Simulation summary

Within r2SCAN, the 151Eu Mössbauer spectrum of EuAl4 (space group #139) is found to have an isomer shift against EuF3 (Eu) of -9.7 mm/s, a quadrupole coupling (Eu) of 4.74 mm/s, a field gradient Vzz (Eu) of 3.77 ×10²¹ V/m² and a field gradient's asymmetry (Eu) of 0.00.
Within r2SCAN, the 151Eu Mössbauer spectrum of Eu3Zn2Sb3O14 (space group #166) is found to have an isomer shift against EuF3 (Eu) of 0.7 mm/s.
Within r²SCAN+rVV10, the 151Eu Mössbauer spectrum of Ba3EuBr8 (space group I4/mmm) is found to have an isomer shift against EuF3 (Eu) of -15.2 mm/s, a quadrupole coupling (Eu) of 0.03 mm/s, a field gradient Vzz (Eu) of 0.022 ×10²¹ V/m² and a field gradient's asymmetry (Eu) of 0.00.
The 151Eu Mössbauer spectrum of CH3EuO7S (space group #78) was studied in r²SCAN+rVV10, where its isomer shift against EuF3 (Eu) equals 0.4 mm/s.
Within r2SCAN, the 151Eu Mössbauer spectrum of EuOs2P2 (space group I4/mmm) is found to have an isomer shift against EuF3 (Eu) of -10.0 mm/s, a quadrupole coupling (Eu) of -11.59 mm/s, a field gradient Vzz (Eu) of -9.22 ×10²¹ V/m² and a field gradient's asymmetry (Eu) of 0.00.
The 151Eu Mössbauer spectrum of EuNi5P3 (space group #63) was studied in r2SCAN, where its isomer shift against EuF3 (Eu) equals -8.9 mm/s, its quadrupole coupling (Eu) equals 3.01 mm/s, its field gradient Vzz (Eu) equals 2.40 ×10²¹ V/m² and its field gradient's asymmetry (Eu) equals 0.03.
The 151Eu Mössbauer spectrum of EuMgNi2Ge2 (space group #164) was studied in r2SCAN, where its isomer shift against EuF3 (Eu) equals -8.7 mm/s, its quadrupole coupling (Eu) equals -4.24 mm/s, its field gradient Vzz (Eu) equals -3.37 ×10²¹ V/m² and its field gradient's asymmetry (Eu) equals 0.04.
The 151Eu Mössbauer spectrum of Eu3Ni6Si2 (space group #229) was studied in r2SCAN, where its isomer shift against EuF3 (Eu) equals -2.7 mm/s, its quadrupole coupling (Eu) equals 29.12 mm/s, its field gradient Vzz (Eu) equals 23.2 ×10²¹ V/m² and its field gradient's asymmetry (Eu) equals 0.00.
The 151Eu Mössbauer spectrum of NaEuPd4 (space group F-43m) was studied in r2SCAN, where its isomer shift against EuF3 (Eu) equals -6.3 mm/s and its quadrupole coupling (Eu) equals 0.00 mm/s.
The 151Eu Mössbauer spectrum of europium polonide (space group #225) was studied in r²SCAN+rVV10, where its isomer shift against EuF3 (Eu) equals -12.3 mm/s and its quadrupole coupling (Eu) equals 0.00 mm/s.
The 151Eu Mössbauer spectrum of EuTc2O8 (space group #164) was studied in r²SCAN+rVV10, where its isomer shift against EuF3 (Eu) equals -8.0 mm/s.
Within r2SCAN, the 151Eu Mössbauer spectrum of KEuP3O9 (space group P-6c2) is found to have an isomer shift against EuF3 (Eu) of -14.6 mm/s, a quadrupole coupling (Eu) of 0.56 mm/s, a field gradient Vzz (Eu) of 0.44 ×10²¹ V/m² and a field gradient's asymmetry (Eu) of 0.00.
The 151Eu Mössbauer spectrum of Eu2O2Te (space group #139) was studied in r2SCAN, where its isomer shift against EuF3 (Eu) equals -1.4 mm/s.
Within r2SCAN, the 151Eu Mössbauer spectrum of LiEuBO3 (space group C2/m) is found to have an isomer shift against EuF3 (Eu) of -13.3 mm/s, a quadrupole coupling (Eu) of 21.93 mm/s, a field gradient Vzz (Eu) of 17.4 ×10²¹ V/m² and a field gradient's asymmetry (Eu) of 0.39.
The 151Eu Mössbauer spectrum of EuZn5 (space group #191) was studied in r2SCAN, where its isomer shift against EuF3 (Eu) equals -8.2 mm/s, its quadrupole coupling (Eu) equals -1.01 mm/s, its field gradient Vzz (Eu) equals -0.80 ×10²¹ V/m² and its field gradient's asymmetry (Eu) equals 0.39.